DFT results

formula, space group, method, result
monoclinic Fe2P3S, #6, r2SCAN, average Fe Bader charge 0.50 e; average P Bader charge -0.14 e; average S Bader charge -0.56 e
orthorhombic ZnSr2S3, #62, r2SCAN, average Sr Bader charge 1.55 e; average Zn Bader charge 0.88 e; average S Bader charge -1.32 e
tetragonal RhNi2Zr, #123, r2SCAN, average Zr Bader charge 1.64 e; average Ni Bader charge -0.38 e; average Rh Bader charge -0.88 e
SrS2, I4/mcm, r2SCAN, average Sr Bader charge 1.53 e; average S Bader charge -0.77 e
cubic AmP, #225, r2SCAN, average Am Bader charge 1.50 e; average P Bader charge -1.50 e
orthorhombic SmLiGe2, #62, r2SCAN, average Li Bader charge 0.85 e; average Sm Bader charge 1.48 e; average Ge Bader charge -1.16 e
monoclinic ZrK2CsCl8, #10, r²SCAN+rVV10, average Cs Bader charge 0.89 e; average K Bader charge 0.87 e; average Zr Bader charge 2.45 e; average Cl Bader charge -0.63 e
rhombohedral ThH2Cl2, #166, r²SCAN+rVV10, average Th Bader charge 2.42 e; average H Bader charge -0.56 e; average Cl Bader charge -0.66 e
La2NiAgC, P4/mmm, r2SCAN, average La Bader charge 1.44 e; average Ni Bader charge -0.25 e; average Ag Bader charge -1.16 e; average C Bader charge -1.46 e
TiV14Mo, Cmmm, r2SCAN, average Ti Bader charge 0.87 e; average V Bader charge 0.03 e; average Mo Bader charge -1.28 e
hexagonal ZnY2C, #194, r2SCAN, average Y Bader charge 1.69 e; average Zn Bader charge -1.09 e; average C Bader charge -2.30 e
triclinic MgMn2P2O8F2, #2, r²SCAN+U, average Mg Bader charge 1.78 e; average Mn Bader charge 1.97 e; average P Bader charge 3.89 e; average O Bader charge -1.48 e; average F Bader charge -0.83 e
Ba8PdAu3, R-3m, r²SCAN+rVV10, average Ba Bader charge 0.83 e; average Pd Bader charge -1.69 e; average Au Bader charge -1.62 e
monoclinic ZnPd2Ba2, #15, r2SCAN, average Ba Bader charge 1.12 e; average Pd Bader charge -1.01 e; average Zn Bader charge -0.22 e
monoclinic BiTl4Cl7, #12, r²SCAN+rVV10, average Tl Bader charge 0.74 e; average Bi Bader charge 1.75 e; average Cl Bader charge -0.67 e
hexagonal FeY, #194, r²SCAN+rVV10, average Y Bader charge 1.12 e; average Fe Bader charge -1.12 e